Relaxed structures from a DFT study of Ni on Al's site at the coherent twin boundary on (111) in Al3Sc (Pm-3m); a mirror twin

They can include metastable forms, forms that only their symmetry keeps from distorting, and reference structures, such as a clean host or a free molecule. Many lattices were held, and may come from another functional. Learned potentials proposed many of the starting structures, and made any amorphous part.

A periodic cell with the fault and a point defect at one site (125 Al, 1 Ni and 42 Sc atoms), relaxed in r2SCAN:
168
Lattice="8.668 -5.0045 0 0 10.0089 0 0 0 32.944" pbc="T T T"
Al 1.443 -0.833 1.243
Al 4.332 -0.835 1.246
Al 7.222 -0.833 1.243
Al 0 1.671 1.246
Sc 2.888 1.67 1.243
Al 5.777 1.667 1.243
Al 1.445 4.171 1.246
Al 4.333 4.171 1.244
Al 7.223 4.172 1.243
Sc -0.001 6.673 1.238
Al 2.889 6.672 1.246
Sc 5.777 6.673 1.243
Sc 8.666 -5.003 3.611
Al 7.228 -2.498 3.605
Al 2.888 -0.006 3.605
Sc 5.776 0 3.611
Al 1.454 2.506 3.619
Al 4.327 2.501 3.612
Al 7.228 2.5 3.601
Al 0.003 5.005 3.605
Sc 2.893 5.002 3.613
Al 5.776 5.011 3.612
Al 1.446 7.504 3.605
Al 4.336 7.497 3.619
Al 1.447 5.837 5.947
Al 7.219 -4.166 5.955
Al 5.779 -1.673 5.951
Al 1.449 0.836 5.951
Al 4.328 0.836 5.955
Al 7.221 0.843 5.959
Sc 0.012 3.345 5.991
Sc 5.779 3.336 5.951
Al 8.659 3.334 5.959
Al 2.937 3.372 6.034
Al 4.327 5.78 6.034
Sc 2.888 8.326 5.991
Al 8.662 -3.432 8.291
Sc 5.802 -3.304 8.291
Al 4.414 -0.781 8.291
Al 7.152 -0.766 8.291
Sc 2.873 1.632 8.291
Al 5.735 1.671 8.291
Al 1.641 4.205 8.291
Ni 4.243 4.223 8.291
Al 7.199 4.207 8.291
Al 2.958 6.485 8.291
Sc 0.03 6.655 8.291
Al 1.35 9.202 8.291
Al 2.937 3.372 10.548
Al 4.327 5.78 10.548
Al 7.219 -4.166 10.627
Al 5.779 -1.673 10.631
Al 1.449 0.836 10.631
Al 4.328 0.836 10.627
Al 7.221 0.843 10.623
Sc 0.012 3.345 10.591
Sc 5.779 3.336 10.631
Al 8.659 3.334 10.623
Al 1.447 5.837 10.634
Sc 2.888 8.326 10.591
Sc 8.666 -5.003 12.971
Al 7.228 -2.498 12.977
Al 2.888 -0.006 12.977
Sc 5.776 0 12.971
Al 1.454 2.506 12.963
Al 4.327 2.501 12.97
Al 7.228 2.5 12.981
Al 0.003 5.005 12.977
Sc 2.893 5.002 12.969
Al 5.776 5.011 12.97
Al 1.446 7.504 12.977
Al 4.336 7.497 12.963
Al 1.443 -0.833 15.339
Al 4.332 -0.835 15.336
Al 7.222 -0.833 15.339
Al 0 1.671 15.336
Sc 2.888 1.67 15.339
Al 5.777 1.667 15.339
Al 1.445 4.171 15.336
Al 4.333 4.171 15.338
Al 7.223 4.172 15.339
Sc -0.001 6.673 15.344
Al 2.889 6.672 15.336
Sc 5.777 6.673 15.339
Al 7.223 -4.17 17.7
Sc 2.887 -1.668 17.699
Al 5.777 -1.667 17.701
Sc 8.666 -1.667 17.699
Al 1.443 0.835 17.701
Al 4.333 0.834 17.7
Al 7.221 0.835 17.701
Al 2.889 3.338 17.699
Sc 5.778 3.337 17.702
Al 8.666 3.338 17.701
Al 1.444 5.839 17.701
Al 4.332 5.838 17.699
Sc 8.666 -5.003 20.07
Al 4.331 -2.5 20.063
Al 7.223 -2.501 20.063
Al 2.888 -0.001 20.063
Sc 5.776 0.001 20.07
Al 8.666 0 20.063
Al 1.442 2.504 20.063
Al 4.333 2.504 20.063
Al 7.22 2.504 20.064
Sc 2.888 5.005 20.07
Al 5.777 5.004 20.063
Al 1.444 7.508 20.063
Sc 5.777 -3.335 22.434
Al 8.666 -3.334 22.416
Al 1.444 -0.834 22.417
Al 4.331 -0.834 22.416
Al 7.223 -0.834 22.417
Sc 2.887 1.669 22.434
Al 5.777 1.671 22.416
Sc 8.667 1.669 22.434
Al 1.442 4.17 22.417
Al 4.334 4.17 22.417
Al 7.22 4.17 22.416
Al 2.888 6.675 22.417
Al 7.295 -4.213 24.763
Sc 2.888 -1.667 24.763
Sc 8.666 -1.667 24.763
Al 5.777 -1.582 24.763
Al 1.369 0.793 24.763
Al 4.406 0.793 24.763
Al 7.147 0.792 24.763
Sc 5.778 3.337 24.763
Al 2.888 3.423 24.763
Al 8.666 3.423 24.763
Al 1.518 5.796 24.763
Al 4.258 5.796 24.763
Sc 5.777 -3.335 27.092
Al 8.666 -3.334 27.109
Al 1.444 -0.834 27.109
Al 4.331 -0.834 27.109
Al 7.223 -0.834 27.109
Sc 2.887 1.669 27.092
Al 5.777 1.671 27.11
Sc 8.667 1.669 27.092
Al 1.442 4.17 27.109
Al 4.334 4.17 27.109
Al 7.22 4.17 27.11
Al 2.888 6.675 27.109
Sc 8.666 -5.003 29.456
Al 4.331 -2.5 29.463
Al 7.223 -2.501 29.463
Al 2.888 -0.001 29.463
Sc 5.776 0.001 29.456
Al 8.666 0 29.463
Al 1.442 2.504 29.463
Al 4.333 2.504 29.462
Al 7.22 2.504 29.462
Sc 2.888 5.005 29.456
Al 5.777 5.004 29.462
Al 1.444 7.508 29.463
Al 7.223 -4.17 31.826
Sc 2.887 -1.668 31.827
Al 5.777 -1.667 31.825
Sc 8.666 -1.667 31.827
Al 1.443 0.835 31.825
Al 4.333 0.834 31.826
Al 7.221 0.835 31.824
Al 2.889 3.338 31.826
Sc 5.778 3.337 31.824
Al 8.666 3.338 31.824
Al 1.444 5.839 31.825
Al 4.332 5.838 31.826

A periodic cell with the fault and a point defect at one site (125 Al, 1 Ni and 42 Sc atoms), relaxed in r2SCAN:
168
Lattice="8.668 -5.0045 0 0 10.0089 0 0 0 32.944" pbc="T T T"
Al 8.662 -3.337 1.249
Al 7.21 -0.833 1.243
Al 5.768 1.663 1.243
Sc 8.664 1.663 1.238
Al 4.324 4.164 1.243
Al 7.215 4.166 1.238
Al 2.884 6.661 1.243
Sc 5.772 6.672 1.238
Al 1.441 9.17 1.249
Al 4.318 -0.834 1.256
Sc 2.876 1.66 1.259
Al 1.437 4.156 1.256
Al 7.221 -2.503 3.603
Sc 5.761 0.005 3.615
Al 8.663 -0.007 3.596
Al 4.338 2.505 3.597
Al 7.224 2.504 3.602
Sc 2.885 4.987 3.615
Al 5.78 5.005 3.602
Sc 8.651 4.994 3.572
Al 1.443 7.505 3.603
Al 4.326 7.506 3.596
Al 2.827 0.033 3.702
Al 1.443 2.432 3.702
Al 7.341 -4.172 5.946
Al 5.779 -1.669 5.944
Al 4.224 0.837 5.947
Al 7.215 0.853 5.946
Al 2.837 3.24 5.947
Al 1.444 5.84 5.944
Al 4.346 5.822 5.946
Al 0.057 8.443 5.946
Sc 8.648 -1.632 5.967
Ni 1.45 0.837 5.965
Sc 5.783 3.339 5.964
Sc 2.911 8.305 5.967
Al 1.397 -0.738 8.2
Al 0.06 1.578 8.2
Sc 5.797 -3.34 8.276
Al 4.413 -0.788 8.281
Al 7.153 -0.783 8.285
Al 5.779 1.59 8.281
Sc 2.905 1.677 8.316
Al 1.524 4.216 8.281
Al 4.267 4.21 8.281
Al 7.3 4.215 8.294
Al 2.899 6.586 8.285
Sc 0.006 6.691 8.276
Al 7.236 -4.167 10.612
Sc 2.89 -1.659 10.597
Al 5.786 -1.668 10.62
Al 1.443 0.833 10.609
Al 4.342 0.838 10.633
Al 7.231 0.837 10.623
Sc 0.008 3.332 10.597
Al 2.897 3.341 10.633
Sc 5.785 3.34 10.617
Al 1.449 5.844 10.62
Al 4.34 5.844 10.623
Al 0.009 8.35 10.612
Al 4.339 -2.499 12.976
Al 7.229 -2.501 12.977
Sc 0.006 0.003 12.966
Al 2.895 0.003 12.977
Sc 5.786 0.002 12.973
Al 1.45 2.505 12.977
Al 4.341 2.507 12.984
Al 7.234 2.505 12.977
Al 0.006 5.007 12.976
Sc 2.894 5.01 12.973
Al 5.786 5.012 12.977
Al 1.449 7.511 12.977
Sc 5.782 -3.333 15.344
Al 1.447 -0.831 15.339
Al 4.338 -0.832 15.34
Al 7.226 -0.832 15.34
Al 0.004 1.669 15.339
Sc 2.893 1.67 15.345
Al 5.782 1.669 15.341
Al 1.449 4.172 15.34
Al 4.337 4.173 15.341
Al 7.229 4.173 15.34
Sc 0.004 6.674 15.344
Al 2.892 6.674 15.34
Al 7.226 -4.17 17.702
Sc 2.891 -1.667 17.7
Al 5.78 -1.666 17.703
Al 1.445 0.834 17.703
Al 4.336 0.834 17.703
Al 7.224 0.834 17.703
Sc 0.002 3.337 17.7
Al 2.891 3.338 17.703
Sc 5.781 3.337 17.701
Al 1.447 5.839 17.703
Al 4.335 5.839 17.703
Al 0.002 8.343 17.702
Al 4.332 -2.501 20.066
Al 7.224 -2.502 20.065
Sc -0.001 0 20.073
Al 2.889 -0.002 20.065
Sc 5.778 0 20.073
Al 1.443 2.503 20.065
Al 4.334 2.502 20.065
Al 7.222 2.503 20.065
Al 0 5.002 20.066
Sc 2.889 5.004 20.073
Al 5.778 5.003 20.065
Al 1.445 7.507 20.065
Al 1.445 -0.835 22.419
Al 4.331 -0.836 22.418
Al 7.224 -0.836 22.418
Al -0.001 1.669 22.419
Sc 2.888 1.667 22.435
Al 5.777 1.668 22.419
Sc 8.666 1.667 22.437
Al 1.442 4.169 22.418
Al 4.333 4.169 22.419
Al 7.221 4.169 22.419
Al 2.888 6.674 22.418
Sc 5.777 6.672 22.437
Sc 8.666 -1.669 24.765
Al 5.777 -1.584 24.766
Al 1.369 0.79 24.765
Al 4.405 0.79 24.765
Al 7.148 0.791 24.765
Sc 5.776 3.335 24.764
Al 2.887 3.42 24.765
Al 8.666 3.422 24.766
Al 1.517 5.795 24.766
Al 4.259 5.795 24.765
Al 7.296 5.794 24.766
Sc 2.888 8.34 24.765
Al 8.666 -3.336 27.111
Al 4.33 -0.837 27.111
Al 7.222 -0.836 27.111
Sc 2.887 1.667 27.095
Al 5.776 1.669 27.111
Sc 8.666 1.667 27.095
Al 1.44 4.168 27.111
Al 4.333 4.168 27.111
Al 7.22 4.169 27.11
Al 2.887 6.673 27.111
Sc 5.777 6.671 27.095
Al 1.444 9.173 27.111
Al 7.221 -2.504 29.466
Al 2.885 -0.004 29.467
Sc 5.774 -0.001 29.458
Al 8.665 -0.005 29.465
Al 1.439 2.5 29.467
Al 4.33 2.5 29.467
Al 7.218 2.501 29.464
Sc 2.886 5.002 29.458
Al 5.775 5.001 29.464
Sc 8.664 5.002 29.454
Al 1.442 7.505 29.466
Al 4.328 7.506 29.465
Al 5.772 -1.666 31.829
Sc 8.662 -1.67 31.831
Al 1.439 0.831 31.83
Al 4.328 0.83 31.832
Al 7.218 0.831 31.825
Al 2.883 3.333 31.832
Sc 5.774 3.333 31.826
Al 8.664 3.334 31.825
Al 1.443 5.832 31.829
Al 4.329 5.836 31.825
Al 7.22 5.836 31.825
Sc 2.885 8.337 31.831

A periodic cell with the fault and a point defect at one site (125 Al, 1 Ni and 42 Sc atoms), relaxed in r2SCAN:
168
Lattice="8.668 -5.0045 0 0 10.0089 0 0 0 32.944" pbc="T T T"
Al 8.667 -3.34 1.244
Al 4.333 -0.835 1.243
Al 7.209 -0.831 1.237
Sc 2.87 1.657 1.206
Sc 8.651 1.672 1.245
Al 1.443 4.17 1.243
Al 7.224 4.171 1.241
Al 2.885 6.659 1.237
Sc 5.774 6.656 1.245
Al 1.441 9.176 1.244
Al 5.717 1.701 1.339
Al 4.332 4.101 1.339
Al 7.229 -2.523 3.595
Sc 5.797 -0.037 3.603
Al 8.665 0.003 3.595
Al 2.944 0.102 3.592
Al 1.561 2.498 3.592
Ni 4.34 2.506 3.602
Al 7.103 2.503 3.6
Al 5.719 4.9 3.6
Sc 2.866 5.039 3.603
Sc 8.666 5.003 3.603
Al 1.429 7.522 3.595
Al 4.335 7.503 3.595
Al 4.335 0.904 5.845
Al 2.95 3.303 5.845
Sc 2.892 -1.653 5.949
Al 5.78 -1.66 5.946
Al 1.44 0.832 5.943
Al 7.222 0.832 5.939
Sc 0.014 3.331 5.949
Al 8.665 3.334 5.937
Al 1.453 5.836 5.946
Al 4.332 5.838 5.939
Al 7.22 5.837 5.937
Sc 5.793 3.345 6.006
Sc 5.78 -3.335 8.284
Al 1.384 -0.787 8.282
Al 4.41 -0.785 8.27
Al 7.158 -0.796 8.285
Al 0.011 1.592 8.282
Al 5.782 1.57 8.273
Sc 2.902 1.676 8.265
Al 1.525 4.211 8.27
Al 4.251 4.222 8.273
Al 7.316 4.224 8.285
Al 2.889 6.597 8.285
Sc 0.002 6.673 8.284
Al 7.229 -4.167 10.625
Sc 2.895 -1.666 10.615
Al 5.782 -1.666 10.623
Al 1.452 0.839 10.619
Al 4.34 0.837 10.619
Al 7.227 0.837 10.626
Sc 0.005 3.34 10.615
Al 2.894 3.34 10.619
Sc 5.784 3.339 10.597
Al 1.448 5.84 10.623
Al 4.339 5.84 10.626
Al 0.006 8.344 10.625
Al 4.34 -2.502 12.98
Al 7.224 -2.501 12.98
Sc 0.005 0.003 12.973
Al 2.894 0.005 12.979
Sc 5.782 0.002 12.973
Al 1.451 2.503 12.979
Al 4.337 2.504 12.976
Al 7.227 2.505 12.978
Al 0.003 5.01 12.98
Sc 2.892 5.006 12.973
Al 5.783 5.006 12.978
Al 1.446 7.507 12.98
Sc 5.781 -3.335 15.345
Al 1.446 -0.831 15.343
Al 4.337 -0.832 15.343
Al 7.224 -0.831 15.343
Al 0.003 1.668 15.343
Sc 2.892 1.67 15.345
Al 5.781 1.669 15.341
Al 1.448 4.172 15.343
Al 4.336 4.172 15.341
Al 7.227 4.173 15.342
Sc 0.002 6.675 15.345
Al 2.892 6.672 15.343
Al 7.227 -4.17 17.705
Sc 2.892 -1.667 17.704
Al 5.781 -1.665 17.705
Al 1.446 0.835 17.705
Al 4.338 0.835 17.705
Al 7.225 0.835 17.705
Sc 0.003 3.338 17.704
Al 2.892 3.339 17.705
Sc 5.781 3.338 17.701
Al 1.448 5.839 17.705
Al 4.335 5.839 17.705
Al 0.002 8.344 17.705
Al 4.335 -2.5 20.068
Al 7.227 -2.501 20.068
Sc 0.002 0.001 20.075
Al 2.892 0 20.068
Sc 5.781 0.001 20.075
Al 1.446 2.504 20.068
Al 4.338 2.504 20.068
Al 7.224 2.504 20.067
Al 0.002 5.004 20.068
Sc 2.891 5.006 20.075
Al 5.78 5.004 20.067
Al 1.448 7.509 20.068
Sc 5.78 -3.336 22.437
Al 1.447 -0.834 22.421
Al 4.334 -0.834 22.421
Al 7.226 -0.834 22.421
Al 0.001 1.67 22.421
Sc 2.891 1.669 22.44
Al 5.78 1.671 22.421
Al 1.445 4.17 22.421
Al 4.337 4.17 22.421
Al 7.223 4.17 22.421
Sc 0.001 6.674 22.437
Al 2.89 6.675 22.421
Sc 2.889 -1.668 24.766
Al 5.778 -1.584 24.767
Al 1.369 0.791 24.767
Al 4.409 0.79 24.768
Al 7.149 0.791 24.768
Sc 0 3.336 24.766
Sc 5.778 3.336 24.767
Al 2.889 3.423 24.768
Al 8.667 3.421 24.767
Al 1.518 5.796 24.767
Al 4.259 5.796 24.768
Al 7.296 5.795 24.767
Al 8.666 -3.336 27.112
Al 4.33 -0.837 27.114
Al 7.221 -0.836 27.113
Sc 2.887 1.667 27.093
Al 5.776 1.668 27.115
Sc 8.665 1.667 27.096
Al 1.44 4.168 27.114
Al 4.333 4.168 27.115
Al 7.218 4.167 27.114
Al 2.887 6.672 27.113
Sc 5.776 6.671 27.096
Al 1.444 9.173 27.112
Al 7.219 -2.504 29.465
Al 2.885 -0.005 29.465
Sc 5.774 -0.003 29.461
Al 8.661 -0.001 29.469
Al 1.438 2.501 29.465
Al 4.331 2.501 29.469
Al 7.216 2.5 29.471
Sc 2.884 5.002 29.461
Al 5.773 4.999 29.471
Sc 8.663 5.001 29.457
Al 1.441 7.504 29.465
Al 4.33 7.501 29.469
Al 5.772 -1.679 31.826
Sc 8.66 -1.67 31.828
Al 1.433 0.827 31.822
Al 4.333 0.828 31.835
Al 7.206 0.834 31.841
Al 2.883 3.338 31.835
Sc 5.766 3.329 31.844
Al 8.657 3.332 31.828
Al 1.432 5.838 31.826
Al 4.326 5.824 31.841
Al 7.214 5.832 31.828
Sc 2.884 8.335 31.828

A periodic cell with the fault and a point defect at one site (125 Al, 1 Ni and 42 Sc atoms), relaxed in r2SCAN:
168
Lattice="8.668 -5.0045 0 0 10.0089 0 0 0 32.944" pbc="T T T"
Al 8.611 -3.441 1.235
Sc 5.759 -3.3 1.233
Al 4.326 -0.814 1.234
Al 7.223 -0.833 1.235
Sc 2.89 1.669 1.232
Al 5.837 1.77 1.234
Al 1.458 4.154 1.234
Al 4.451 4.17 1.234
Ni 7.228 4.173 1.229
Sc 0.021 6.638 1.233
Al 2.89 6.672 1.235
Al 1.325 9.178 1.235
Al 7.23 2.574 3.491
Al 5.844 4.975 3.491
Al 4.349 -2.503 3.593
Al 7.226 -2.501 3.587
Sc 0.022 0.013 3.628
Al 2.892 0.005 3.586
Sc 5.786 0.018 3.59
Al 1.45 2.502 3.586
Al 4.332 2.501 3.591
Al 0.007 5.018 3.593
Sc 2.908 5.002 3.59
Al 1.447 7.508 3.587
Al 7.229 -4.163 5.932
Al 5.789 -1.656 5.939
Al 1.459 0.842 5.943
Al 4.345 0.844 5.937
Al 7.236 0.852 5.925
Al 2.903 3.341 5.937
Sc 5.795 3.346 5.937
Al 1.46 5.841 5.939
Al 4.356 5.841 5.925
Al 0.009 8.342 5.932
Sc 2.9 -1.664 5.956
Sc 0.009 3.344 5.956
Sc 5.789 -3.331 8.281
Al 1.379 -0.787 8.283
Al 4.417 -0.786 8.283
Al 7.158 -0.783 8.28
Al 0.008 1.588 8.283
Al 5.788 1.594 8.278
Sc 2.898 1.673 8.286
Al 1.528 4.218 8.283
Al 4.274 4.216 8.278
Al 7.303 4.216 8.28
Al 2.901 6.591 8.28
Sc 0.01 6.679 8.281
Al 7.23 -4.166 10.627
Sc 2.897 -1.664 10.61
Al 5.786 -1.665 10.627
Al 1.452 0.838 10.628
Al 4.341 0.839 10.628
Al 7.231 0.839 10.627
Sc 0.007 3.341 10.61
Al 2.897 3.34 10.628
Sc 5.786 3.341 10.613
Al 1.451 5.843 10.627
Al 4.342 5.843 10.627
Al 0.007 8.345 10.627
Al 4.341 -2.5 12.981
Al 7.227 -2.5 12.982
Sc 0.005 0.003 12.975
Al 2.894 0.004 12.982
Sc 5.784 0.003 12.974
Al 1.451 2.505 12.982
Al 4.337 2.504 12.982
Al 7.229 2.504 12.983
Al 0.005 5.01 12.981
Sc 2.894 5.008 12.974
Al 5.783 5.008 12.983
Al 1.448 7.509 12.982
Sc 5.781 -3.335 15.348
Al 1.446 -0.833 15.345
Al 4.337 -0.832 15.345
Al 7.224 -0.833 15.345
Al 0.002 1.668 15.345
Sc 2.891 1.669 15.348
Al 5.781 1.668 15.345
Al 1.448 4.172 15.345
Al 4.335 4.172 15.345
Al 7.226 4.172 15.345
Sc 0.002 6.674 15.348
Al 2.891 6.672 15.345
Al 5.777 -1.667 17.707
Sc 8.667 -1.669 17.705
Al 1.442 0.833 17.707
Al 4.334 0.833 17.708
Al 7.221 0.832 17.708
Al 2.888 3.337 17.708
Sc 5.777 3.335 17.705
Al 8.667 3.337 17.708
Al 1.445 5.837 17.707
Al 4.331 5.837 17.708
Al 7.223 5.837 17.708
Sc 2.888 8.34 17.705
Al 7.221 -2.504 20.07
Al 2.885 -0.004 20.07
Sc 5.774 -0.003 20.078
Al 8.663 -0.004 20.071
Al 1.439 2.5 20.07
Al 4.33 2.5 20.071
Al 7.218 2.5 20.07
Sc 2.885 5.002 20.078
Al 5.774 5.001 20.07
Sc 8.663 5.002 20.078
Al 1.442 7.505 20.07
Al 4.328 7.505 20.071
Al 8.661 -3.339 22.424
Al 4.326 -0.839 22.423
Al 7.218 -0.839 22.423
Sc 2.881 1.664 22.442
Al 5.772 1.666 22.423
Sc 8.661 1.664 22.441
Al 1.436 4.166 22.423
Al 4.329 4.166 22.423
Al 7.215 4.166 22.424
Al 2.883 6.67 22.423
Sc 5.771 6.669 22.441
Al 1.439 9.17 22.424
Sc 8.66 -1.673 24.769
Al 5.771 -1.589 24.77
Al 1.362 0.786 24.771
Al 4.401 0.786 24.77
Al 7.142 0.786 24.771
Sc 5.77 3.332 24.766
Al 2.881 3.418 24.77
Al 8.66 3.416 24.772
Al 1.51 5.792 24.77
Al 4.252 5.792 24.771
Al 7.288 5.791 24.772
Sc 2.881 8.337 24.769
Al 8.659 -3.34 27.119
Al 4.325 -0.84 27.114
Al 7.219 -0.844 27.117
Sc 2.881 1.663 27.096
Al 5.77 1.663 27.113
Sc 8.659 1.664 27.103
Al 1.435 4.166 27.114
Al 4.326 4.166 27.113
Al 7.213 4.165 27.118
Al 2.879 6.673 27.117
Sc 5.77 6.667 27.103
Al 1.437 9.169 27.119
Al 7.216 -2.516 29.48
Al 2.877 -0.008 29.468
Sc 5.773 -0.006 29.458
Al 8.661 -0.015 29.466
Al 1.432 2.496 29.468
Al 4.322 2.496 29.463
Al 7.218 2.497 29.475
Sc 2.881 5.003 29.458
Al 5.771 5.003 29.475
Sc 8.653 4.996 29.474
Al 1.429 7.507 29.48
Al 4.318 7.508 29.466
Al 5.774 -1.677 31.822
Sc 8.664 -1.685 31.833
Al 1.446 0.835 31.822
Al 4.333 0.834 31.829
Al 7.222 0.832 31.828
Al 2.889 3.335 31.829
Sc 5.761 3.326 31.795
Al 1.435 5.839 31.822
Al 4.331 5.838 31.828
Sc 2.873 8.346 31.833
Al 8.608 3.369 31.921
Al 7.221 5.77 31.921
